Simulation summary

Ni2Si (001) grown on Mn5Ge3 (10-10) | r2SCAN+rVV10 | work of separation: 2.92 J/m² | shortest distance across: 2.33 Å | contact potential: 0.0147 eV
P213 PdGa(100) on Ccce AuSn4(001) | r2SCAN+rVV10 | work of separation: 1.43 J/m² | shortest distance across: 2.60 Å | contact potential: 0.0784 eV